Simulation summary

Within rev-vdW-DF2, the reaction cyclo[CH2CH2CH2CHCHCH]* → chd* + H* on Si-terminated TiSi(210) (axes b < c < a) (chd: 1,3-cyclohexadiene) (remark: not checked against measurements) is found to have a reaction energy relative to isolated adsorbed species, without coadsorbate interactions of 0.23 eV.
the elementary step CHOH* + * → CH* + OH* on Si-terminated Mo3Si(110) was studied in RPBE//rev-vdW-DF2 (remark: not checked against measurements), where its reaction energy relative to isolated adsorbed species, without coadsorbate interactions equals -1.09 eV.